{"compound": "ZnSO4", "space_group": "Cmcm", "method": "r2SCAN", "elastic modulus c11 [GPa]": 206, "elastic modulus c12 [GPa]": 63.5, "elastic modulus c13 [GPa]": 53.9, "elastic modulus c22 [GPa]": 139, "elastic modulus c23 [GPa]": 37.1, "elastic modulus c33 [GPa]": 101}